Simulation summary

Within rev-vdW-DF2, the band of the bend of NH bonded to two Si (the 3rd highest in wavenumber of 3 such; one mode per cell) at the reacting site after the step N-H* + SiMe3Cl → N-SiMe2Cl* + CH4 on β-Si3N4(0001) with NH2 and NH coverages of 6.0 and 6.0 nm⁻² (cell area 1.5 nm²) (remark: not checked against measurements; the product may have lower forms) is found to have an IR intensity per cell with the field normal to the surface of 0.4 km/mol. The band of the bend of CH bonded to two C (the 3rd highest in wavenumber of 6 such; 2 modes per cell) at the reacting site after the step O-H* + SiPh(OMe)3 → O-SiPh(OMe)2* + MeOH on a-SiO2 (4.1 OH/nm²) (cell area 1.5 nm²) was studied in DFT-PBEsol (remark: not checked against measurements; one small patch, and a learned potential made the glass; the product may have lower forms), where its IR intensity per cell with the field normal to the surface equals 14 km/mol. Within DFT-PBEsol, the band of the Si-H stretch of SiH bonded to three Si (4 modes per cell) at the reacting site before the step Si-H* + MoO2Cl2 → Si-MoO2Cl* + HCl on Si(111), with one H on each top Si atom (1.2 nm² cell) (remark: not checked against measurements) is found to have an IR intensity per cell with the field normal to the surface of 46 km/mol. Within DFT-PBEsol, the band of the N-H stretch of NH bonded to two Si (2 modes per cell) on a-Si2N2O surface (1.7 NH2 nm⁻², 3.4 OH nm⁻², 3.4 NH nm⁻²) (cell area 1.2 nm²) (remark: not checked against measurements; one small patch, and a learned potential made the glass) is found to have an IR intensity per cell with the field normal to the surface of 41 km/mol.